Simulation summary

According to r²SCAN, PbIn2Br2I2 (space group #12) (+0.8% (100) biaxial strain) (remark: without LO-TO splitting) has a highest-frequency Γ mode without LO–TO splitting of 115 cm⁻¹.

According to HSE, LaSr2NaSe4 (space group #10) has a mass density of 4.590 g/cm3, a mean nearest-neighbor separation of 3.037 Å, an a-axis lattice constant of 7.519 Å, a lattice constant b of 4.401 Å, a c of 7.540 Å and a ∠(a, c) of the conventional cell of 108.8 deg.

According to r²SCAN, Cu2InN (space group R-3m) has an average volume per atom of 14 A^3/atom.

At the GGA-PBEsol level, Hg2Pt3 (space group #164) shows an elastic constant C33 of 285.9 GPa, an elastic constant C44 of 30.49 GPa, a Poisson's ratio from the Hill-averaged bulk and shear moduli of 0.415, a longitudinal wave velocity of the polycrystalline aggregate of 3.487 km s⁻¹, a speed of sound (shear waves, polycrystal) of 1.331 km s⁻¹ and a Debye temperature from elastic constants of 175.6 K.

At the HSE12 level, NiCuY2 (space group #123) (remark: without LO-TO splitting) shows a highest-frequency Γ mode without LO–TO splitting of 178 cm⁻¹.

According to HSE, antiperovskite InLa3O (space group #221) has a near-Fermi-level density of states (DOS, window half-width ≈ 0.2 eV) of 0.481 states/eV per atom, a GH of 41.56 GPa, a Hill-averaged Young's modulus of 104.2 GPa, an elastic constant C11 of 127.8 GPa, an elastic constant C12 of 41.88 GPa and an elastic constant C44 of 40.64 GPa.

At the PET-MAD-S 1.6 (machine-learned potential) level, SnCu2Y (space group #225) shows a frequency of the lowest Γ-point optical mode (negative values denote imaginary frequencies) of 121.4 cm⁻¹.

At the optB88-vdW level, GaHf2Sb3 (space group #115) (pressurized to 3 GPa) shows a near-Fermi-level density of states (DOS, window half-width ≈ 0.2 eV) of 0.383 states/eV per atom.

According to PET-OMat-S (machine-learned potential), BiIn2LaS4 (space group #10) has a formation enthalpy of -0.9 eV atom⁻¹.

According to r²SCAN, Nb2SeS (space group #25) has a mass density of 7.320 g/cm3, a mean nearest-neighbor separation of 2.539 Å, an average distance between S and its 6 nearest neighbours of 2.508 Å and an average distance between Se and its 6 nearest neighbours of 2.678 Å.

According to HSE, BiHgBaRb (space group #216) has a calculated bandgap of 1.1 eV.

At the HSE level, AuLiH2 (space group #166) (uniaxially strained by -1% along [11-20]) shows an average volume per atom of 11 A^3/atom.

At the GGA-PBEsol level, AlSiCN (space group #156) shows an average volume per atom of 10 A^3/atom.

According to GGA-PBEsol, LaSe2 (space group Immm) (+1.5% biaxial strain in the (010) plane) (remark: doubtful) has an ε(0) of 16.

According to r²SCAN, PtSnS4 (space group #74) has a K0 of 50 GPa.

At the LDA level, La2PAs (space group #166) shows an average volume per atom of 27 A^3/atom.

According to vdW-DF-cx, Mg3La (space group Fm-3m) (remark: doubtful: the k-mesh, or the interpolation on it, may be too coarse) has a near-Fermi-level density of states (DOS, window half-width ≈ 0.2 eV) of 0.481 states/eV per atom and a Fermi-surface average of vF of 5.898 10⁵ m/s.

At the revM11 level, In2ScYN4 (space group #123) (+3.6% (001) biaxial strain) (remark: doubtful) shows a calculated bandgap of 5.1 eV.

According to SevenNet-l3i5+D3(BJ) (machine-learned potential), KNa2Sb (space group Fm-3m) has an average volume per atom of 28 A^3/atom.

According to LDA+U, W2SrBaO8 (space group #119) has a me* of 1.00 m_0.

According to PET-OMat-S (machine-learned potential), YCa2S3 (space group #164) (uniaxially strained by +3% along [0001]) (remark: without LO-TO splitting) has a highest-frequency Γ mode without LO–TO splitting of 288 cm⁻¹.

At the EV93 level, hexagonal CdS (+1.5% strain along the [1-100] axis, no transverse cell relaxation) shows a calculated Eg (direct) of 1.825 eV. As measured, unstrained CdS (greenockite, P63mc) has a band gap of 2.4 eV.

At the optB86b-vdW level, Ti2MoHfN4 (space group #25) shows a formation enthalpy of -1.5 eV atom⁻¹.

According to AM05, SnGe2S6 (space group #15) (remark: doubtful) has a directionally averaged hole effective mass (harmonic mean) of 1.587 m_0.

At the GGA-PBEsol level, RbSiH2 (space group #5) (+1% (100) biaxial strain) shows a frequency of the lowest Γ-point optical mode (negative values denote imaginary frequencies) of 55.47 cm⁻¹, a mean electronic dielectric constant ε∞ of 3.534 and a direction-averaged n(0) of 1.880.

At the SCAN+rVV10 level, Sc4P3Se (space group Pm-3m) shows a formation enthalpy of -1.8 eV atom⁻¹.

According to LAK, Co2ZrSi2 (space group #139) (remark: doubtful: it includes the strain energy of another functional's geometry) has a formation enthalpy of -0.6 eV atom⁻¹.

At the GGA-PBEsol level, CaB2SiO6 (space group R-3) shows a me* of 1.74 m_0.

At the HSE level, Si2GeP4 (space group Imma) shows a longitudinal wave velocity of the polycrystalline aggregate of 6.823 km s⁻¹, a speed of sound (shear waves, polycrystal) of 3.332 km s⁻¹ and a Debye temperature from elastic constants of 428.7 K.

At the rVV10 level, TiZrHfTe6 (space group #149) shows an elastic constant C33 of 44.83 GPa, an elastic constant C44 of 14.48 GPa and a Poisson's ratio from the Hill-averaged bulk and shear moduli of 0.244.

According to LDA, Fe3Co2 (space group #12) (+2.4% (001) biaxial strain) has a near-Fermi-level density of states (DOS, window half-width ≈ 0.2 eV) of 0.945 states/eV per atom, an electron spin polarization in an energy window around EF of -58.60 % and a largest on-site spin moment of 2.563 μB.

At the HSE level, YLaSb (space group #129) shows a near-Fermi-level density of states (DOS, window half-width ≈ 0.4 eV) of 0.656 states/eV per atom.